Simulation summary

[r2SCAN+rVV10] Zn₄MnSe₄Te (No. 82): heat of formation = -0.77 eV atom⁻¹
[DFT-PBEsol] Ag₇Al (No. 69): density of states within about 0.2 eV of the Fermi energy = 0.283 states/eV per atom
[DFT-r2SCAN] Y₃MnAl₃Sn₂ (No. 189): volumetric mass density = 5.365 g/cm3, average nearest-neighbour interatomic distance = 2.820 Å, a-axis lattice constant = 7.235 Å, c-axis lattice parameter = 4.370 Å, average Sn-site bond length (9 nearest neighbors) = 3.035 Å
[DFT-HSE06] CsCaClBr2 (Cmcm): computed band-gap energy = 5.92 eV
[PBEsol+SOC] Rb3CrH6 (Fm-3m) (remark: doubtful): electron band mass = 0.67 m_e
[DFT-HSE06] ThNF (No. 166): electron band mass = 0.93 m_e
[DFT-HSE06] FrRbK₂Cl₄ (No. 10), lattice fixed to that of CsRbK₂Cl₄: average nearest-neighbour interatomic distance = 3.231 Å, average Fr-site bond length (6 nearest neighbors) = 3.450 Å
[PET-MAD-S 1.6 (machine-learned potential)] Na₂AgPS₄ (No. 82) (remark: without LO-TO splitting): top zone-centre optical mode = 511 cm-1
[TASK] CuScTe₂ (No. 115): directional harmonic mean hole mass ⟨1/mh*⟩⁻¹ = 0.633 m_e
[DFT-PBEsol] Ca₂ZnSeO₆ (No. 146), lattice fixed to that of Ca₂ZnWO₆: G_VRH = 27.72 GPa, aggregate Young's modulus Y (VRH) = 70.88 GPa, C11 = 170.2 GPa, C12 = 77.34 GPa, C13 = 12.46 GPa
[DFT-HSE06] BaSnF₆ (No. 225), biaxially strained by -1.6% in the (111) plane: computed minimum direct band gap = 8.155 eV, energy relative to the unstrained structure = 1.152 meV/atom, average in-plane stress (tensile positive) = -0.403 GPa
[DFT-HSE06] Mo6NiGa (Pm-3): density of states within about 0.2 eV of the Fermi energy = 0.415 states/eV per atom